Within TPSS, the (100) surface of TiSiO4 [Cmmm] (12.6 Å film) is found to have an electron affinity of 6.22 eV.

Within DFT (PBE), a 2D form of BiScSTe₂ (remark: doubtful) is found to have an electron affinity of 4.89 eV.

Within DFT-LDA, the (100) surface of Sc2InAl2N5 [C2/m] (8.8 Å film) is found to have an electron affinity of 4.05 eV.

Within DFT (PBE), the (10-11) face of BaMg₂Sb₂ [P-3m1, trigonal] (11.2 Å film) is found to have an electron affinity of 3.80 eV.

The (010) face of α-PbF₂ [Pnma, orthorhombic] (3.9 Å film) was studied in HSE06@PBE, where its electron affinity equals 1.88 eV.

Within revTPSS, a 2D form of Sn₂GeSe₆ [C2/m, monoclinic] (3 layers) is found to have an electron affinity of 5.53 eV.

The (11-20) face of Zn₅S₃Se₂ [R3m, rhombohedral] (5.7 Å film) was studied in DFT (PBE), where its electron affinity equals 3.41 eV.

The (100) face of Sc₅InN₆ [C2/m, monoclinic] (6.8 Å film) was studied in BLYP, where its electron affinity equals 2.60 eV.

A 2D form of Ga₂SeS was studied in DFT-LDA, where its electron affinity equals 4.18 eV.

The (110) face of HfZrO₄ [I4₁/a, tetragonal] (3.6 Å film) was studied in DFT (PBE), where its electron affinity equals 2.42 eV.

The (11-20) surface of Sn5S2Se3 [R-3m] (4.2 Å film) was studied in DFT (PBE), where its electron affinity equals 3.54 eV.

Within HSEsol, a 2D form of Bi₂Sb₂SeSTe₄ (remark: doubtful) is found to have an electron affinity of 4.09 eV.

A neutral Te-site vacancy (next to 1 Bi and 2 Sb) in a sheet of Bi₃SbSe₂Te₄ (20-atom cell) was studied in DFT (PBE) (remark: doubtful), where its electron affinity equals 4.75 eV.

Within AM05, the (11-20) face of In₅P₄As [R3m, rhombohedral] (8.5 Å film) is found to have an electron affinity of 3.74 eV.

Within DFT (PBEsol), the (001) face of diamond cubic Si [Fd-3m, cubic] (13.6 Å film, hydrogen-capped) is found to have an electron affinity of 3.99 eV.

Within DFT-LDA, the (010) surface of K2PdO2 [Immm] (5.3 Å film) is found to have an electron affinity of 1.77 eV.

Within DFT-LDA, a sheet of ScSbSe2Te [R3m] (1 layer) (remark: doubtful) is found to have an electron affinity of 5.09 eV.

Within r2SCAN meta-GGA, the (010) face of GeSe₂ [Fdd2, orthorhombic] (22.1 Å film) is found to have an electron affinity of 4.65 eV.

A sheet of ZrF2 was studied in DFT (PBE), where its electron affinity equals 3.11 eV.

Within r2SCAN meta-GGA, the (100) face of In₄GaAs₂Bi₃ [I-4m2, tetragonal] (9.2 Å film) is found to have an electron affinity of 4.03 eV.

Within HSE06@PBE, a 2D form of GeC [P6₃/mmc, hexagonal] (2 layers) is found to have an electron affinity of 3.52 eV.

The (110) face of RhTaO₄ [I4₁md, tetragonal] (9.5 Å film) was studied in DFT (PBEsol), where its electron affinity equals 6.10 eV.

Within DFT (PBE), the (010) face of B₂NAs [Cm, monoclinic] (4.2 Å film) is found to have an electron affinity of 4.19 eV.

Within DFT (PBE), the (0001) face of ilmenite-type ZnTiO₃ [R-3, rhombohedral] (9.2 Å film) is found to have an electron affinity of 3.21 eV.